Calculated properties

compound; symmetry; method; result
Ga2Rb2Sb2Se; C2/m; r²SCAN+rVV10; "magnitude of the Ga quadrupole coupling constant 20.3 MHz; highest-frequency Ga NQR line 10.3 MHz; electric field gradient (EFG) Vzz at antimony nuclei -10.3 ×10²¹ V/m²; quadrupole asymmetry parameter for antimony 0.47; magnitude of the Sb quadrupole coupling constant 135 MHz; highest-frequency Sb NQR line 39.0 MHz"
delafossite CuO2Sm; -; DFT-r2SCAN; "magnitude of the O quadrupole coupling constant 2.98 MHz; highest-frequency O NQR line 0.895 MHz"
PaRb3Sc3Te8; R-3m; r²SCAN+rVV10; "magnitude of the Sc quadrupole coupling constant 1.67 MHz; highest-frequency Sc NQR line 0.343 MHz"
Au4LaSr; Immm; DFT-r2SCAN; "magnitude of the La quadrupole coupling constant 27.6 MHz; highest-frequency La NQR line 5.89 MHz"
CsHgNaSe; P4/nmm; r²SCAN+rVV10; "magnitude of the Na quadrupole coupling constant 0.402 MHz; highest-frequency Na NQR line 0.201 MHz; electric field gradient (EFG) Vzz at selenium nuclei 7.11 ×10²¹ V/m²; quadrupole asymmetry parameter for selenium 0.00"
Mn3Pd4Ga; I4/mmm; DFT-r2SCAN; "magnitude of the Ga quadrupole coupling constant 4.79 MHz; highest-frequency Ga NQR line 2.39 MHz"
CaMgZn; Pnma; DFT-r2SCAN; "magnitude of the Mg quadrupole coupling constant 2.94 MHz; highest-frequency Mg NQR line 0.862 MHz; electric field gradient (EFG) Vzz at zinc nuclei 1.89 ×10²¹ V/m²; quadrupole asymmetry parameter for zinc 0.52; magnitude of the Zn quadrupole coupling constant 5.59 MHz; highest-frequency Zn NQR line 1.60 MHz"
Ca3MnGa3Ge2; P-62m; DFT-r2SCAN; "magnitude of the Mn quadrupole coupling constant 29.3 MHz; highest-frequency Mn NQR line 8.64 MHz; electric field gradient (EFG) Vzz at gallium nuclei -7.82 ×10²¹ V/m²; quadrupole asymmetry parameter for gallium 0.32; magnitude of the Ga quadrupole coupling constant 32.3 MHz; highest-frequency Ga NQR line 16.4 MHz"